compound; space group; theory; lowest optical phonon at the zone centre (negative if imaginary) [cm⁻¹]; mean electronic relative permittivity; long-wavelength refractive index (mean over directions)
GeSiS2Se2; C2; DFT-LDA; 57.64; 7.189; 2.681